Calculated properties

Formula	Case	Theory	Remark	Result
a free-standing (001) film of 6 cation layers cut from polar orthorhombic (Pca21) Hf0.5Zr0.5O2	polar axis c, Hf and Zr in alternate planes, with 2 HCl taken up on each face per 26 Å² cell, faces named by its polarization as cut	HSE06 on r2SCAN+rVV10 geometries	not checked against measurements; the film left that phase as it relaxed, and what it became depends on the search; sensitive to the arrangement of H	vacuum level (VL) offset of the +P face with respect to the −P face 0.00 eV
a free-standing (111) film of 5 cation layers cut from polar orthorhombic (Pca21) HfO2	polar axis c, with 2 H2O taken up on each face per 45 Å² cell	r2SCAN+rVV10	not checked against measurements; sensitive to the arrangement of H	vacuum level (VL) offset of the +P face with respect to the −P face -1.64 eV; ionisation potential shift relative to the clean slab (measured from the bulk valence band maximum, averaged over the two faces) -0.16 eV
unsupported 3-cation-layer (001) slab cleaved from ferroelectric o-ZrO₂ (Pca21)	polar axis c, with 1 × (OH⁻ added on the positive face and H⁺ added on the negative face) per 27 Å² cell	LDA on r2SCAN+rVV10 geometries	not checked against measurements; sensitive to the arrangement of H	vacuum level (VL) offset of the +P face with respect to the −P face -0.18 eV
a free-standing (0001) film of 6 cation layers cut from wurtzite (P63mc) AlN	2×2 cell, with 2 × (Cl⁻ added on the positive face and H⁺ added on the negative face) per 33 Å² cell	r2SCAN on r2SCAN+rVV10 geometries	not checked against measurements; sensitive to the arrangement of H	vacuum level (VL) offset of the +P face with respect to the −P face -1.11 eV